1. hcp lanthanum metal, -1.5% biaxial strain in the (10-10) plane: r²SCAN (remark: doubtful) mean Fermi velocity 3.172 10⁵ m/s